formula, system, method, remark, length of the newly formed C-Zr bond in the product [Å]
β-ZrF₄(1̄11) surface, "ligand transfer F* + Zn(C2H5)2 → C2H5* + ZnF(C2H5), which hands C2H5 to a top Zr atom (originally bonded to 6 F), cell area 1.80 nm²", r²SCAN+rVV10, the product has a lower form, 2.22